First-principles data

B3LYP-D4/C-PCM gives the aqueous cleavage of the Si-Si bond of Si(SiH3)2(OH)-SiH3 (a cluster model of silicon) by water (helped by HF) (3 further explicit waters, etchant at 1 mol/L, associative path) (remark: this method missed its lab check) a Gibbs energy rise at 25 °C (between the two points that set ωB97M-V's barrier) of 133.7 kJ/mol.
r2SCAN + Landauer transport predicts that P at the Σ3 (112)[1-10] symmetric tilt grain boundary (coherent twin) in bcc Mo (substituting for Mo, 8.22 solute atoms per nm²) (remark: this method missed its lab check on pure metals' clean boundaries; the solute changed the boundary's structure; may not be converged) has a specific resistance added to the clean boundary's of 0.466 fΩ m², a specific resistance of 1.13 fΩ m², a mean electron reflection probability of 57.4 % and a Landauer conductance per area of 0.5098 ×10¹⁵ S/m².
LDA predicts that Hf0.5Zr0.5O2:Ge (Pca2₁, Ge on 6.25% of cation sites) ((001) film, -1% biaxial strain, Hf15Zr15Ge2O64 SQS cell, homogeneous polarization switching via Pbcm with O crossing the cation planes) (remark: the same calculation in r2SCAN+rVV10 missed its lab check; real films switch at far lower fields) has an intrinsic coercive field from the path's steepest slope (forward) of 16.0 MV/cm and an intrinsic coercive field from the path's steepest slope (backward) of 16.3 MV/cm.
RPBE predicts that MeOH adsorbed on bare C54-TiSi2(001) (coverage 0.64 × 10¹⁴ cm⁻², molecular state) (remark: not checked against measurements; the thin slab distorts; the surface is metastable, as it has a lower form) has an adsorption energy (negative if bound) of -0.57 eV.
r2SCAN+rVV10 predicts that the reaction Si-O + HF → Si-F + H-O of one molecule with one Si-O bond in amorphous SiOₓ with x = 1.75 (modelled as Si40O70) (at one 1.62 Å bond picked as typical, with the attacked Si bonded to 4 O, and the leaving O to 2 Si at an angle of 135° to the bond) (remark: the glass is a bond-switching model) has a zero-point correction to the energy of the molecule beside the bond before it reacts (relative to the free gas and the empty glass) of 0.07 eV.
RPBE ΔSCF on r2SCAN+rVV10 geometries gives a surface Ir atom (bonded to 9 Ir, and to C of the adsorbate; 0.2 Å above the adsorbate-free surface's top heavy atom; one of 2 alike) beside reacted CoCp(CO)2 (split into C5H5Co (on Ir) and 2 × CO (on Ir)) on clean Ir(111) surface (surface coverage 0.98 nm⁻²) (remark: its lab check passed, but had no case like this; other products may be lower) a core-level Ir 4f7/2 binding energy (from the Fermi level, calibrated to one measured line) of 61.07 eV and a core-level Ir 4f7/2 binding-energy shift (relative to the substrate's own line) of 0.27 eV.
r2SCAN-D4//ωB97X-D3(BJ) gives the gas-phase dissociative ionization e⁻ + Ir(CO)4 → Ir(CO)3 + CO⁺ + 2 e⁻ (remark: not checked against measurements) a thermochemical threshold energy at 0 K of 15.47 eV.
r2SCAN with HSE06 band edges + a polaron self-interaction correction predicts that interstitial Na in ZrO2 in Pca21 (remark: the carriers may be the host's own; a lower state may be missing; such peaks were too low in GaN) has an emission peak if radiative (hole capture at charge 0) of 3.87 eV.
PBEsol gives Cu at an interstitial site in β-Ga2O3 (in the lowest-lying minimum on its diffusion path) (remark: not checked against measurements) a lowest principal value of the elastic dipole (positive if it expands the crystal) (charge +1, Fermi level at the valence band top) of 8.8 eV, a middle principal value of the elastic dipole (positive if it expands the crystal) (charge +1, Fermi level at the valence band top) of 10.9 eV and a highest principal value of the elastic dipole (positive if it expands the crystal) (charge +1, Fermi level at the valence band top) of 14.8 eV.
transition-state theory on r2SCAN+rVV10 predicts that the reaction Ru(EtCp)2 → Ru(EtCp)* + EtCp* (Ru(EtCp)2 = bis(ethylcyclopentadienyl)ruthenium) at a full inhibitor layer of benzenethiol (bound by PhSH → C6H5S* + ½ H2; 5.4 per nm²) on clean Cu(111) surface (1.48 nm² periodic slab, gas held at 10 Pa) (remark: not checked against measurements; a surface atom is drawn up, over an unknown barrier; from a constrained structure, not a true saddle; the final products' energy is unknown; with estimated vibrations) has a log10 of the net rate per site in s⁻¹, ignoring competing reactions (150 °C) of -41.5, a log10 of the net rate per site in s⁻¹, ignoring competing reactions (250 °C) of -33.7 and a log10 of the net rate per site in s⁻¹, ignoring competing reactions (350 °C) of -28.4.
r2SCAN + SOC predicts that hexagonal intermetallic YMgAl in P-62m (relaxed using the r2SCAN functional) has a product ρλ of resistivity and mean free path (constant mean free path, along a) of 100 ×10⁻¹⁶ Ω m², a product ρλ of resistivity and mean free path (constant mean free path, along c) of 40.6 ×10⁻¹⁶ Ω m² and a product ρλ of resistivity and mean free path (constant mean free path, from the conductivity's mean over directions) of 67.3 ×10⁻¹⁶ Ω m².
BEEF-vdW on rescaled rev-vdW-DF2 geometries gives the TaSi2(10-12) slab with one Cu atom substituted at the Ta site 3.3 Å below its Si-terminated surface (remark: the same calculation in rev-vdW-DF2 missed its lab check on pure metals) a substitution energy (Cu taken from solid Cu, Ta returned to solid Ta) of 2.77 eV and a segregation energy (from the like site 4.2 Å deep, negative if this site is favored) of -0.62 eV.
rev-vdW-DF2//r2SCAN+rVV10 gives the reaction O-[C4H12NSi]* + Hf(NMe2)4 → O-Hf(NMe2)3* + [C4H12NSi]NMe2 (Hf(NMe2)4 = tetrakis(dimethylamido)hafnium) at a full inhibitor layer of bis(dimethylamino)dimethylsilane (bound by SiMe2(NMe2)2 + H* → SiC4H12N* + C2H7N; 1.8 per nm²), less one molecule per cell, on amorphous Al2O3 film surface with an areal OH density of 7.2/nm² (1.11 nm² supercell) (remark: not checked against measurements; from a constrained structure, not a true saddle; one patch of a glass that a learned potential made; the slab has a lower form) a transition-state energy (relative to the separated reactants) of 0.42 eV.
ωB97M-V/SMD//B3LYP-D4 gives the aqueous cleavage of the Si-O bond of SiF3-OB(OH)3⁻ (a cluster model of borosilicate glass) by HF with H3O⁺ (reactants plus 3 explicit H2O, preformed etchant complex conc. 1 M, associative mechanism) (remark: this method missed its lab check) an electronic energy of the reactant complex relative to the separated reactants of -86.5 kJ/mol, an electronic energy of the first transition state relative to the separated reactants (Si-F forms and H transfer) of -76.4 kJ/mol, an electronic energy of the first intermediate relative to the separated reactants (adduct) of -120.3 kJ/mol, an electronic energy of the second transition state relative to the separated reactants (H transfer) of -100.8 kJ/mol, an electronic energy of the second intermediate relative to the separated reactants (adduct) of -107.2 kJ/mol and an electronic energy of the third transition state relative to the separated reactants (Si-O forms) of -96.8 kJ/mol.
rev-vdW-DF2//r2SCAN+rVV10 predicts that the etch step (*CH2)(*O)2SiF + HF(g) + NH3(g) → (*CH2)(*O)SiF2 + *OH + NH3(g) (HF breaking the Si-O back bond, with NH3 as the proton's relay; CH2 in place of one of the site's O neighbours) on α-cristobalite SiO2(101) surface with 4.9 single silanols/nm² (1.63 nm² surface cell) (remark: r2SCAN+rVV10 missed its lab check on barriers; a better way to the gas may need less; a lower adsorbed state, with the proton already passed, may exist) has an overall barrier (largest rise from any state to a later one, desorption included) of 1.76 eV.
r2SCAN-D4//ωB97X-D3(BJ) predicts that the gas-phase dissociation La(vinyl)Cl2 → LaCl2 + C2H3 (remark: not checked against measurements) has a bond dissociation energy at 0 K of 3.20 eV.